compound	system	functional	remark	IIR per cell (E ⊥ surface) [km/mol]
Si(001)-(2×1) surface terminated with hydrogen except at the reaction site	band of the antisymmetric deformation of GeH3 bonded to Ge (2 modes per cell) at the reacting site before the step GeH3* → GeH* + H2(g) (at the two atoms of one dimer (Ge-GeH3 and Ge-H)), supercell cross-section 2.4 nm²	PBEsol	not checked against measurements	0.7
amorphous SiO2 with 4.1 OH per nm²	band of the bend of CH bonded to two C and Hf (mixed with the C-C stretch of CH bonded to two C and Hf; the highest in wavenumber of 6 such; 2 modes per cell) at the reacting site after the step O-H* + O-Hf(C5H5)(NMe2)2* → (O)2Hf(C5H5)(NMe2)* + HNMe2 (earlier: HfCp(NMe2)3 binds at O-H and loses NMe2 as HNMe2), 1.5 nm² cell	rev-vdW-DF2	not checked against measurements; one small patch, and a learned potential made the glass; the product may have lower forms	0.7